Q: What does r²SCAN+rVV10 give for ikunolite (Bi4S3) (R-3m)?
A: The absorptive part of the interband relative permittivity at 0.5 eV is 19, the absorptive part of the interband relative permittivity at 0.75 eV is 18, the absorptive part of the interband relative permittivity at 1 eV is 16, the absorptive part of the interband relative permittivity at 1.25 eV is 14, the absorptive part of the interband relative permittivity at 1.5 eV is 13 and the absorptive part of the interband relative permittivity at 2 eV is 11.

Q: What does r2SCAN give for tetragonal CaCo<sub>2</sub>SiP (No. 107)?
A: The average Bader charge of Ca is 1.37 e, the average Bader charge of Co is -0.26 e, the average Bader charge of Si is 0.06 e and the average Bader charge of P is -0.91 e.

Task: estimate the r²SCAN+rVV10 result for rhombohedral Y<sub>2</sub>PbAt<sub>2</sub> (No. 166).
Answer: occupation n_4d per Y atom 1.9, DOS-weighted average of E − E<sub>VBM</sub> over occupied Y 4d states -2.41 eV, occupation n_6s per Pb atom 1.5, DOS-weighted average of E − E<sub>VBM</sub> over occupied Pb 6s states -8.47 eV, occupation n_6p per Pb atom 3.3 and DOS-weighted average of E − E<sub>VBM</sub> over occupied Pb 6p states -1.39 eV

Task: estimate the r2SCAN result for orthorhombic CuAg<sub>2</sub>Au<sub>2</sub>Zn (No. 26).
Answer: DOS at E<sub>F</sub> 0.23 per eV per atom